We ran r2SCAN on CuGe₂O₅ in P-1, no. 2 (on the lattice of CdGe2O5) and found that its mean electron mass is 1.39 m_e.